Simulation summary

At the HSE06 level, the complex formed by a fluorine substitutional on oxygen and a titanium substitutional on hafnium (FO–TiHf) in ferroelectric orthorhombic hafnium oxide (remark: the host may rearrange around Ti_Hf(+2)) shows a binding energy (Fermi level at the host's own trapped hole's level, > 0 is attractive) of 0.05 eV.